Calculated properties

## zinc-blende GaP (space group F-43m), interstitial Au, in the lowest form on its migration path
DFT (PBEsol) results
remark: a rival form or path lies close; not checked against measurements
lowest principal value of the elastic dipole (positive if it expands the crystal) (charge -1, Fermi level at the valence band top): 8.9 eV
middle principal value of the elastic dipole (positive if it expands the crystal) (charge -1, Fermi level at the valence band top): 9.5 eV
highest principal value of the elastic dipole (positive if it expands the crystal) (charge -1, Fermi level at the valence band top): 15.0 eV

## Ge(110), with one F on each top Ge atom, etch step (*Ge)(*GeF)GeF2 + F(g) → (*GeF)GeF3 + *Ge• (F• breaking the Ge-Ge back bond; once the site has reacted with 1 F2), 1.36 nm² cell
r²SCAN+rVV10 results
remark: this method missed its lab check on barriers; no saddle was found; semilocal DFT tends to lower or remove radicals' barriers
activation barrier (from the start of the path): 0.00 eV

## amorphous In-Ga oxide (In:Ga = 2:1), Ga atom (bonded to 5 O at 1.86 to 2.01 Å), defect-free, quenched sample 4
r²SCAN with semicore states results
remark: such values missed their lab check; a learned potential made the glass
quadrupole coupling C_Q of ⁷¹Ga: -17.5 MHz

## AlN (10-10) surface, bare before adsorption, with 13.0 × 10¹⁴ Cl atoms/cm² adsorbed, 0.93 nm² surface cell
RPBE//r²SCAN+rVV10 results
remark: a rebuilt layer, which a real surface needn't reach
shift of the vacuum level from the unmodified surface (against the potential deep in the slab): 2.43 eV

## α-cristobalite SiO2(101) slab with 4.9 single Si–OH groups per square nanometer of surface, reaction O-Si(SiCl3)Cl2* + H2O2 → O-Si(SiCl3)Cl(OOH)* + HCl (co-reactant's ligand exchange; following O-H* + Si2Cl6 → O-Si(SiCl3)Cl2* + HCl; the grafted Si is bonded to one O of the surface; SiCl3 = trichlorosilyl), 1.63 nm² supercell
transition-state theory on HSE06-D3(BJ)//r²SCAN+rVV10 with a CCSD(T) cluster correction results
remark: r2SCAN+rVV10 missed its lab check on barriers
log10 of the rate of crossing the barrier in s⁻¹ (from the gas at 1 Torr, per free site, 100 °C): -5.5
log10 of the rate of crossing the barrier in s⁻¹ (from the gas at 1 Torr, per free site, 200 °C): -4.2
log10 of the rate of crossing the barrier in s⁻¹ (from the gas at 1 Torr, per free site, 300 °C): -3.4
log10 of the rate of crossing the barrier in s⁻¹ (from the gas at 1 Torr, per free site, 400 °C): -2.8
log10 of the rate constant of crossing the barrier in s⁻¹ (from the adsorbed state, 100 °C): -1.4
log10 of the rate constant of crossing the barrier in s⁻¹ (from the adsorbed state, 200 °C): 1.4

## MgZnO2 (space group Pmc2_1), point defect Ta_Mg, alloy with ordered site occupancies
DD-RSH-CAM results
remark: spin-orbit coupling matters here, and is left out; less sure for a partly filled d or f shell; the host's gap may be too wide
transition level above valence band (+3/+2): 4.33 eV
transition level below conduction band (+3/+2): 1.41 eV

## amorphous ZrO2/amorphous Al2O3 heterostructure, O atom (bonded to 3 Zr at 2.04 to 2.30 Å; 1.7 Å from the defect's centre; 5.6 Å into the amorphous ZrO2 from the interface) at an O vacancy (charge +2; 5.6 Å into the amorphous ZrO2 from the interface) in a stack
HSE06 ΔSCF results
remark: atoms' shifts narrowly missed their lab check; one small model of the interface; includes a wider rearrangement of the stack
core-level O 1s binding-energy shift (relative to the same atom without the defect): -0.21 eV

## wurtzite AlN with 16.7% Be and 16.7% Zr on the cation sublattice, zero stress, single Al32Be8Zr8N48 SQS, lowest-energy unconstrained switching path found, 48 f.u. reversed
DFT (PBEsol) results
remark: not checked against measurements
switching barrier: 39.7 meV per formula unit

## gas-phase oxidative addition Cu(hfac) + CH3CH2I → Cu(C2H5)(hfac)I, hfac: hexafluoroacetylacetonate
ωB97M-V//ωB97X-D3(BJ) results
remark: this method missed its lab check on transition metals' reaction enthalpies; a species has a lower, rearranged form
reaction enthalpy at 298 K: -39.3 kJ/mol
Gibbs energy of reaction at 100 °C and 1 bar: 26.5 kJ/mol
Gibbs energy of reaction at 200 °C and 1 bar: 45.2 kJ/mol
Gibbs energy of reaction at 300 °C and 1 bar: 63.8 kJ/mol
Gibbs energy of reaction at 400 °C and 1 bar: 82.3 kJ/mol

## SiHCl2I + HI → SiHClI2 + HCl (gas-phase protonolysis)
transition-state theory with Eckart tunneling on ωB97M-V//ωB97X-D3(BJ) results
remark: this method missed its lab check on rates
log10 of the rate constant in cm³ molecule⁻¹ s⁻¹ (100 °C, high-pressure limit): -37.1
log10 of the rate constant in cm³ molecule⁻¹ s⁻¹ (200 °C, high-pressure limit): -32.1
log10 of the rate constant in cm³ molecule⁻¹ s⁻¹ (300 °C, high-pressure limit): -28.8
log10 of the rate constant in cm³ molecule⁻¹ s⁻¹ (400 °C, high-pressure limit): -26.4

## clean Pd(111), C atom (in C2H5; bonded to 3 H and C; one of 2 alike) of reacted GaEt3 (split into C2H5Ga (on Pd) and 2 × C2H5 (on Pd)), surface concentration Γ = 0.95 nm⁻²
PBEsol ΔSCF on r²SCAN+rVV10 geometries results
remark: its lab check passed, but had no case like this; other products may be lower
core-level C 1s binding energy (from the Fermi level, calibrated to one measured line): 283.89 eV

## a shorted capacitor of polar (Pca21) Hf0.5Zr0.5O2 (001) between O-ended IrO2(100) electrodes, 8 cation planes thick, ordered alloy, rutile IrO2 strained to fit the film, abrupt single-domain model, polarization counted from cubic fluorite, with 1/2 O removed and 1/2 F added for each outermost cation at its top interface, polarized toward the top interface
r²SCAN+rVV10 results
remark: not checked against measurements; an electrode reconstructed; the film became distorted at an interface; the reference film became distorted at an interface; includes any change in the interface's reconstruction
energy change from the stoichiometric interface (relative to O2 and F2 at 0 K, uncorrected): -0.95 eV per O replaced

## reaction AlH(CH3)2* → AlH(CH3)* + CH3* on Al-terminated γ-TiAl(110) precovered with 8.8 Cl per nm², surface cell area 1.37 nm²
optB88-vdW//rev-vdW-DF2 results
remark: the same calculation in rev-vdW-DF2 missed its lab check on clean surfaces' barriers; the layer has a lower arrangement that the search missed; the surface itself rearranges; counts from the reactant's rearranged layer; the top may be too high, as its layer is in a higher form than the reactant's; the search may have missed a lower arrangement of the layer; may include a further rebuilding of the surface; the layer is metastable; it binds differently on the clean surface; the clean surface's value is doubtful
energy of the transition state less that on the clean surface, both relative to the gas: 0.41 eV

## hexagonal lanthanum oxide, v_O-Si_La complex, charge +3, on the O site with 6 La at 2.73 Å and the O site with 4 La at 2.37 to 2.45 Å, atom: Si with 4 O at 1.66 to 1.68 Å, part of the defect
PBEsol ΔSCF on r²SCAN geometries results
remark: such values missed their lab check; the frozen core may make Si's shifts 10 to 20% too large
core-level Si 2p binding-energy shift (relative to Si on La's site at charge +1): 0.16 eV

## amorphous InGaZnO4 (a-InGaZnO4), Ga atom (neighbours O at 1.81, 1.88, 1.90 and 2.16 Å; nearest metal Zn at 2.98 Å; 2.13 Å from the defect) at an O vacancy with one H 3.5 Å away (charge 0; as H on metal; the missing O was bonded to 1 In, 1 Ga and 2 Zn; the metals nearest to the vacant site are Zn at 1.6 Å, Ga at 2.1 Å, Zn at 2.2 Å, Zn at 2.2 Å and Zn at 3.6 Å)
LAK on r²SCAN geometries results
remark: a learned potential made the glass; this form is never the stable one in HSE06
net s spin on the atom (in its PAW sphere): 0.010 electrons
net p spin on the atom (in its PAW sphere): 0.040 electrons
net d spin on the atom (in its PAW sphere): 0.014 electrons

## ZrBr4 on Al-terminated ZrAl3(110) with the ZrAl₃-type (D0₂₃) structure
optB88-vdW//rev-vdW-DF2 results
remark: the same calculation in rev-vdW-DF2 missed its lab check
adsorption energy (negative if bound): -2.50 eV
formation energy (against Zr(s), HBr(g) and H2(g)): -8.33 eV